First-principles data

Task: estimate the DFT-r2SCAN result for trigonal Ti₆O (P3̄1m, no. 162) (+2% [112̄0] uniaxial strain).
Answer: average lateral strain -0.588 %

Task: estimate the DFT-r2SCAN result for trigonal Al₂BP₃ (P3m1, no. 156) (+1% [0001] uniaxial strain).
Answer: average lateral strain -0.221 %

Q: What does DFT-r2SCAN give for tetragonal Cs₂AgCl₇ (I4/mmm, no. 139) (+1.6% [001] uniaxial strain)?
A: The average lateral strain is -0.123 %.

Q: What does DFT-r2SCAN give for tetragonal PtPdNi₂Si₂ (P4mm, no. 99) (-1.6% [001] uniaxial strain)?
A: The average lateral strain is 0.588 %.

Q: What does DFT-r2SCAN give for rhombohedral Ga₃AlP₂Sb₂ (R3m, no. 160) (+1.2% [112̄0] uniaxial strain)?
A: The average lateral strain is -0.317 %.

Task: estimate the DFT-r2SCAN result for trigonal Mg₂ZrN₂ (P3̄m1, no. 164) (-1% [0001] uniaxial strain).
Answer: average lateral strain 0.078 %

Q: What does DFT-r2SCAN give for LiNbO3-type ZnTiO₃ (R3c, no. 161) (-0.8% [11̄00] uniaxial strain)?
A: The average lateral strain is 0.275 %.

Q: What does DFT-r2SCAN give for tetragonal Rh₅Ni (P4/mmm, no. 123) (+2% [001] uniaxial strain)?
A: The average lateral strain is -0.636 %.

Q: What does r²SCAN+D3(BJ) give for rhombohedral Zr₃S₂Se₄ (R3, no. 146) (-2% [0001] uniaxial strain)?
A: The average lateral strain is 0.130 %.

Q: What does DFT-HSE06 give for rhombohedral CaMnSi₂O₆ (R3̄, no. 148) (-1% [112̄0] uniaxial strain)?
A: The average lateral strain is 0.370 %.

Task: estimate the DFT-r2SCAN result for In3Ga2AsSb4 (R3m) (-2.25% uniaxial strain along [0001]).
Answer: average lateral strain 0.522 %

Task: estimate the DFT-r2SCAN result for Ti₂InC MAX phase (-1.5% [0001] uniaxial strain).
Answer: average lateral strain 0.240 %

Task: estimate the DFT-r2SCAN result for tetragonal Sn₂GeSi₅ (P4̄2m, no. 111) (+1.5% [110] uniaxial strain).
Answer: average lateral strain -0.313 %

Q: What does DFT-HSE06 give for Cs5AgCl4 (I4/mmm) (+1.6% uniaxial strain along [001])?
A: The average lateral strain is -0.229 %.

Q: What does DFT-r2SCAN give for trigonal Hf₂NbC₃ (P3̄m1, no. 164) (-0.8% [0001] uniaxial strain)?
A: The average lateral strain is 0.161 %.

Task: estimate the DFT-r2SCAN result for tetragonal Fe₆AlGaSi₄ (I4/mmm, no. 139) (-1.5% [001] uniaxial strain).
Answer: average lateral strain 0.384 %

Task: estimate the DFT-r2SCAN result for SiTe2 (I-42d) (+1.6% uniaxial strain along [001]).
Answer: average lateral strain -0.792 %

Task: estimate the DFT-r2SCAN result for tetragonal Zn₂STe (P4̄m2, no. 115) (-0.8% [001] uniaxial strain).
Answer: average lateral strain 0.257 %

Q: What does DFT-r2SCAN give for rhombohedral SrPtCuZn (R3m, no. 160) (+1.6% [11̄00] uniaxial strain)?
A: The average lateral strain is -0.478 %.

Q: What does DFT-r2SCAN give for rhombohedral Ta₄Mo (R3̄m, no. 166) (+1.5% [112̄0] uniaxial strain)?
A: The average lateral strain is -0.510 %.

Q: What does DFT-r2SCAN give for CuBS2 (I-42d) (+1% uniaxial strain along [110])?
A: The average lateral strain is -0.251 %.

Q: What does r²SCAN+D3(BJ) give for Hf2SnS2Se4 (P3m1) (+1% uniaxial strain along [11-20])?
A: The average lateral strain is -0.210 %.

Q: What does DFT-r2SCAN give for rhombohedral In₃Ga₂N₄As (R3m, no. 160) (+0.75% [0001] uniaxial strain)?
A: The average lateral strain is -0.180 %.

Q: What does DFT-r2SCAN give for hexagonal WC (P-6m2) (+1.6% uniaxial strain along [0001])?
A: The average lateral strain is -0.273 %.

Task: estimate the DFT-r2SCAN result for hcp Ru (P63/mmc) (+3% uniaxial strain along [11-20]).
Answer: average lateral strain -0.686 %

Q: What does DFT-r2SCAN give for trigonal In₃N₂P (P3m1, no. 156) (+3% [112̄0] uniaxial strain)?
A: The average lateral strain is -0.922 %.

Q: What does r²SCAN+D3(BJ) give for CdI2-type HfSe₂ (+2% [0001] uniaxial strain)?
A: The average lateral strain is -0.087 %.

Q: What does DFT-HSE06 give for tetragonal SrAg₂S₂ (I4₁/amd, no. 141) (+1% [110] uniaxial strain)?
A: The average lateral strain is -0.283 %.

Task: estimate the r²SCAN+D3(BJ) result for Pt3SSe2Te3 (P3m1) (+2% uniaxial strain along [1-100]).
Answer: average lateral strain -1.118 %

Task: estimate the DFT-r2SCAN result for trigonal Sn₂Ge₅Si (P3m1, no. 156) (+3% [0001] uniaxial strain).
Answer: average lateral strain -0.406 %

Q: What does DFT-r2SCAN give for tetragonal LaNbO₄ (I4₁/a, no. 88) (-1.5% [001] uniaxial strain)?
A: The average lateral strain is 0.350 %.

Q: What does r²SCAN+D3(BJ) give for 1T-NbTe₂ (P3̄m1, no. 164) (+0.75% [112̄0] uniaxial strain)?
A: The average lateral strain is -0.202 %.